Computed values

CsPbFBr2 (P4/mmm), -2.25% uniaxial strain along [110], other dimensions held | rev-vdW-DF2 | hole conductivity effective mass (directional harmonic mean) 0.207 m_0 | E(ε) − E(0) 1.978 meV/atom | σ (uniaxial, tension positive) -0.798 GPa